DFT results

LC-ωPBE-D3(BJ)/SMD//B3LYP-D4 gives aqueous Si-Ge scission with OH⁻ as the etching species (SiF₃-GeH₃ cluster for SiGe) (3 further explicit waters, etchant at 1 mol/L, associative path) (remark: this method missed its lab check; ωB97M-V's barriers for Ge and SiGe are far above those from measured etch rates) a Gibbs energy barrier at 25 °C (largest rise from the reactants or any minimum reached first) of 75.0 kJ/mol and a log10 of the Eyring rate per bond in s⁻¹ (25 °C, 1 mol/L of etchant) of -0.4. LC-ωPBE-D3(BJ)/SMD//B3LYP-D4 predicts that the Si–N bond-breaking reaction between H₃PO₄ and Si(NH₂)₃-NHSiF₃ (silicon nitride in the cluster approximation) under aqueous conditions (3 further explicit waters, etchant at 1 mol/L, an alternative to the lowest path found, associative path) (remark: this method missed its lab check; ωB97M-V's Si-N barriers are far below those from measured etch rates) has a Gibbs energy barrier at 25 °C (largest rise from the reactants or any minimum reached first) of 130.5 kJ/mol. r2SCAN-D4/SMD//B3LYP-D4 predicts that Y–O bond cleavage in Y(OH)₂(H₂O)-OY(OH)₂(H₂O) (a cluster model of Y₂O₃) by HF in aqueous solution (3 further explicit waters, etchant at 1 mol/L, an alternative to the lowest path found, a path on which the metal first binds the new group) (remark: this method missed its lab check; the metal has fewer neighbors than in many solids, so may react far more easily than its film; the metal may hold too few waters; ωB97M-V's barriers on metals are below measured ones; forms with a further bridge, which can be much lower, were left out) has a Gibbs energy barrier at 25 °C (largest rise from the reactants or any minimum reached first) of 32.2 kJ/mol. r2SCAN-D4/SMD//B3LYP-D4 gives the aqueous cleavage of the Si-H bond of Si(OSiH3)3-H (a cluster model of silicon's native oxide) by water (3 further explicit waters, in pure water, associative path) (remark: this method missed its lab check) a Gibbs energy barrier at 25 °C (largest rise from the reactants or any minimum reached first) of 87.3 kJ/mol and a log10 of the Eyring rate per bond in s⁻¹ (25 °C, in pure water) of -2.5. r2SCAN-D4/SMD//B3LYP-D4 gives Si–O bond cleavage by H₃PO₄ in the low-k organosilicate cluster model Si(CH₃)(OH)₂-OSi(OH)₃ in aqueous solution (3 further explicit waters, etchant at 1 mol/L, an alternative to the lowest path found, direct path with no adduct) (remark: this method missed its lab check) a Gibbs energy barrier at 25 °C (largest rise from the reactants or any minimum reached first) of 78.0 kJ/mol. r2SCAN-D4/SMD//B3LYP-D4 predicts that the aqueous cleavage of the Ga-As bond of GaCl2(H2O)-AsH2 (a cluster model of GaAs) by acid hydrolysis with H3O⁺ (3 further explicit waters, etchant at 1 mol/L, hydrolysis) (remark: this method missed its lab check; the metal has fewer neighbors than in many solids, so may react far more easily than its film; the metal may hold too few waters; ωB97M-V's barriers on metals are below measured ones) has a Gibbs energy barrier at 25 °C (largest rise from the reactants or any minimum reached first) of 49.8 kJ/mol and a log10 of the Eyring rate per bond in s⁻¹ (25 °C, 1 mol/L of etchant) of 4.1. LC-ωPBE-D3(BJ)/SMD//B3LYP-D4 gives the aqueous cleavage of the Si-N bond of Si(OSiH3)(NH2)2-NHSiH3 (a cluster model of silicon oxynitride) by water (3 further explicit waters, in pure water, associative path) (remark: this method missed its lab check; ωB97M-V's Si-N barriers are far below those from measured etch rates) a Gibbs energy barrier at 25 °C (largest rise from the reactants or any minimum reached first) of 79.4 kJ/mol and a log10 of the Eyring rate per bond in s⁻¹ (25 °C, in pure water) of -1.1. LC-ωPBE-D3(BJ)/SMD//B3LYP-D4 predicts that the aqueous cleavage of the Si-O bond of Si(CH2Cl)(OH)2-OSiH3 (a cluster model of a low-k film or a silane's monolayer) by water (3 further explicit waters, in pure water, associative path) (remark: this method missed its lab check) has a Gibbs energy barrier at 25 °C (largest rise from the reactants or any minimum reached first) of 92.8 kJ/mol and a log10 of the Eyring rate per bond in s⁻¹ (25 °C, in pure water) of -3.5. DLPNO-CCSD(T)/CBS//B3LYP-D4 plus ωB97M-V/SMD solvation predicts that Si–N bond cleavage in Si(OH)₃-NHBH₂ (a cluster model of SiBN) by HF in aqueous solution (3 further explicit waters, etchant at 1 mol/L, associative path) (remark: this method missed its lab check; ωB97M-V's Si-N barriers are far below those from measured etch rates) has a Gibbs energy barrier at 25 °C (largest rise from the reactants or any minimum reached first) of 77.2 kJ/mol and a log10 of the Eyring rate per bond in s⁻¹ (25 °C, 1 mol/L of etchant) of -0.7. DLPNO-CCSD(T)/CBS//B3LYP-D4 plus ωB97M-V/SMD solvation predicts that aqueous silicon–hydrogen bond oxidation in the SiH₂(SiH₃)–H cluster model of Si with H₂O₂ as the oxidizer (3 further explicit waters, etchant at 1 mol/L, one-step oxidation) (remark: this method missed its lab check) has a Gibbs energy barrier at 25 °C (largest rise from the reactants or any minimum reached first) of 148.1 kJ/mol and a log10 of the Eyring rate per bond in s⁻¹ (25 °C, 1 mol/L of etchant) of -13.2. ωB97M-V/C-PCM//B3LYP-D4 predicts that aqueous-phase Si–N bond cleavage by H2O in the silicon nitride model cluster Si(NH₂)(OH)₂-NH₂ (3 further explicit waters, in pure water, an alternative to the lowest path found, associative path) (remark: this method missed its lab check; ωB97M-V's Si-N barriers are far below those from measured etch rates) has a Gibbs energy barrier at 25 °C (largest rise from the reactants or any minimum reached first) of 70.1 kJ/mol. ωB97M-V/C-PCM//B3LYP-D4 predicts that Sc–O bond cleavage in Sc(OH)₂(H₂O)-OSc(OH)₂(H₂O) (a cluster model of Sc₂O₃) by HF together with H₃O⁺ in aqueous solution (3 further explicit waters, etchant at 1 mol/L, its parts already together, an alternative to the lowest path found, a path on which the metal first binds the new group) (remark: this method missed its lab check; the metal has fewer neighbors than in many solids, so may react far more easily than its film; the metal may hold too few waters; ωB97M-V's barriers on metals are below measured ones; forms with a further bridge, which can be much lower, were left out) has a Gibbs energy barrier at 25 °C (largest rise from the reactants or any minimum reached first) of 69.9 kJ/mol. PBE0-D3(BJ)/SMD//B3LYP-D4 predicts that the aqueous cleavage of the Si-Cl bond of Si(OH)3-Cl by F⁻ (3 further explicit waters, etchant at 1 mol/L, an alternative to the lowest path found, direct path with no adduct) (remark: this method missed its lab check) has a Gibbs energy barrier at 25 °C (largest rise from the reactants or any minimum reached first) of 35.3 kJ/mol. DLPNO-CCSD(T)/CBS//B3LYP-D4 plus ωB97M-V/SMD solvation gives the aqueous cleavage of the Si-O bond of Si(OH)2F-OSiH3 (a cluster model of SiO2) by acid hydrolysis with H3O⁺ (3 further explicit waters, etchant at 1 mol/L, associative path) (remark: this method missed its lab check; probably too high, as the hydronium must stay beside the bond) a Gibbs energy barrier at 25 °C (largest rise from the reactants or any minimum reached first) of 95.5 kJ/mol and a log10 of the Eyring rate per bond in s⁻¹ (25 °C, 1 mol/L of etchant) of -3.9. PBE0-D3(BJ)/SMD//B3LYP-D4 gives the aqueous cleavage of the Si-H bond of SiH(SiH3)2-H (a cluster model of silicon) by HF2⁻ with NH4⁺ (3 further explicit waters, etchant at 1 mol/L, its parts already together, associative path) (remark: this method missed its lab check) a Gibbs energy barrier at 25 °C (largest rise from the reactants or any minimum reached first) of 83.1 kJ/mol and a log10 of the Eyring rate per bond in s⁻¹ (25 °C, 1 mol/L of preassociated etchant) of -1.8. ωB97M-V/C-PCM//B3LYP-D4 predicts that Si(SiH₃)₃-F + OH⁻ (Si-F cleavage in water, cluster model of halogen-etched Si) (4 further explicit waters, etchant at 1 mol/L, associative path) (remark: this method missed its lab check) has a Gibbs energy barrier at 25 °C (largest rise from the reactants or any minimum reached first) of 17.5 kJ/mol and a log10 of the Eyring rate per bond in s⁻¹ (25 °C, 1 mol/L of etchant) of 9.7.